PET-OMat-S (machine-learned potential) gives tetragonal Cr3NaN (P-4m2) (remark: doubtful) a highest Gamma-point phonon wavenumber of the calculated cell of 585.6 cm-1. DFT (PBE) predicts that tetragonal PbTiO3 (lead(II) titanate) (I4/mcm) has a highest Gamma-point phonon wavenumber of the calculated cell of 759.5 cm-1. MACE-MPA-0 (machine-learned potential) predicts that tetragonal CaCdO2 (P4/mmm) has a highest Gamma-point phonon wavenumber of the calculated cell of 370.4 cm-1. DFT (PBE) gives orthorhombic LiSbSe2 (Cmme) a highest Gamma-point phonon wavenumber of the calculated cell of 236.7 cm-1 and a relative energy E_rel (reference: I41/amd ordering) of 12.55 meV atom⁻¹.